Simulation summary

With r²SCAN, we obtain for Sr₃Sc₂Ag₂O₅Se₂ (space group I4/mmm) a hole effective mass (harmonic mean over directions) of 0.829 m0.

With r²SCAN, we obtain for cubic perovskite CsCdCl₃ a hole effective mass (harmonic mean over directions) of 0.617 m0.

With r²SCAN, we obtain for cubic perovskite CsHgF₃ (-3.6% (111) biaxial strain) (remark: doubtful) a hole effective mass (harmonic mean over directions) of 0.857 m0.

With r2SCAN+rVV10, we obtain for BaAlSiN₃ (space group P2₁) a hole effective mass (harmonic mean over directions) of 0.955 m0.

Calculations on CuGaC4P2N2 (space group Cmm2) with r²SCAN yield a hole effective mass (harmonic mean over directions) of 1.990 m0 and a highest zone-center phonon frequency of the computed cell of 2280 cm⁻¹.

With TASK, we obtain for PbGeSTe (space group Cm) a hole effective mass (harmonic mean over directions) of 0.148 m0.

Calculations on K₂NaLiTeSe (space group I2₁2₁2₁) with r²SCAN (remark: doubtful) yield a hole effective mass (harmonic mean over directions) of 0.861 m0.

Calculations on PtSe2Br6 (space group P-1) with rVV10 (remark: doubtful) yield a hole effective mass (harmonic mean over directions) of 0.652 m0.

Calculations on NaLiSe (space group P4₂/mmc) with SCAN+rVV10 yield a hole effective mass (harmonic mean over directions) of 0.771 m0.

With DFT-LDA, we obtain for Sn₃CdSSe₃ (space group R3m) (remark: doubtful: the gap is so narrow that the bands may be inverted) a hole effective mass (harmonic mean over directions) of 0.262 m0.

Calculations on Al₂S₂Se (space group Imm2) with HLE16 yield a hole effective mass (harmonic mean over directions) of 1.160 m0.

Calculations on LiScC (space group F4̄3m) with GGA-PBEsol yield a hole effective mass (harmonic mean over directions) of 0.905 m0, a G_VRH of 68.07 GPa, a polycrystalline Young's modulus (Hill) of 169.7 GPa, a C11 of 260.3 GPa and a C12 of 37.30 GPa.

Calculations on Cs₂K₂OI₂ (space group I4/mmm) with DFT-LDA yield a hole effective mass (harmonic mean over directions) of 2.371 m0, a G_VRH of 5.19 GPa, a polycrystalline Young's modulus (Hill) of 14.15 GPa, a C11 of 34.94 GPa, a C12 of 16.10 GPa and a C13 of 5.96 GPa.

Calculations on BeCd₃SeTe₃ (space group P3m1) with GGA-PBEsol yield a hole effective mass (harmonic mean over directions) of 0.222 m0, a G_VRH of 16.43 GPa, a polycrystalline Young's modulus (Hill) of 44.07 GPa, a C11 of 65.21 GPa and a C12 of 34.44 GPa.

With r²SCAN, we obtain for YSc₃GaN₅ (space group R3m) a hole effective mass (harmonic mean over directions) of 0.641 m0.

With r²SCAN, we obtain for ZrTiPdPtSi2 (space group I212121) a hole effective mass (harmonic mean over directions) of 0.640 m0, a highest zone-center phonon frequency of the computed cell of 346.4 cm⁻¹ and an energy of mixing ΔE_mix (reference states: ZrTiPt₂Si₂ and ZrTiPd₂Si₂, both in space group P4̄m2) of 0.636 meV/atom.